Simulation summary

## HfSiO4 in I41/amd, P on O's site, with the pure elements as reservoirs
HSE06 hybrid DFT results
remark: an unsure finite-size correction; not checked against measurements
formation energy at the VBM for charge state +5: -6.02 eV